First-principles data

According to GAM, MgLaNi2Ga2 (P-3m1) has an electronic density of states near the Fermi level (within about 0.2 eV) of 0.765 states/eV per atom. According to PBEsol, Be5Hf (P6/mmm) has a heat of formation of -0.2 eV/atom. At the HSE06 level, tetragonal InAl₄N₃As₂ (I4̄m2, tetragonal) shows a heat of formation of -0.7 eV/atom. At the HSE06 level, orthorhombic Pd₈NiPt (Cmmm, orthorhombic) (remark: doubtful) shows a cell volume per atom of 15 Å³/atom. At the PBEsol level, BeCd2HgTe4 (I-42m) shows a heat of formation of -0.3 eV/atom. According to MACE-MPA-0 (machine-learned potential), TiNb2Mo3 (Cmm2) (+1.2% biaxial strain in the (100) plane) has a lowest ω_opt(Γ) (< 0 if imaginary) of 54.45 cm^-1. At the optB86b-vdW level, NiPtBr6 (R-3) (remark: not the ground state) shows a largest local spin magnetic moment μ_spin of 1.221 μ_B. At the LDA level, tetragonal TiMoRu₃Ir₃ (P4mm, tetragonal) shows a heat of formation of -0.3 eV/atom. At the PBEsol level, monoclinic Gd₃CuAg₂O₆ (C2/m, monoclinic) shows a Voigt-Reuss-Hill Poisson ratio ν_VRH of 0.384, a polycrystalline longitudinal elastic wave velocity vl of 4.653 km s⁻¹, a polycrystalline shear wave velocity of 2.017 km s⁻¹ and a Debye temperature (elastic) of 266.7 K. At the HSEsol level, hexagonal AuAg₄In₃ (P6̄m2, hexagonal) shows a cell volume per atom of 20 Å³/atom. At the HSE06 level, B2PAs (Pmc21) (+2.4% biaxial strain in the (001) plane, other dimensions held) shows an average nearest-neighbor distance ⟨dNN⟩ of 2.017 Å, a d_min(As–first shell) of 2.081 Å and a maximum first-shell As–neighbour separation r_max of 2.105 Å. At the r2SCAN level, orthorhombic Ir₂CuZn₃ (Cmmm, orthorhombic) shows a heat of formation of -0.2 eV/atom.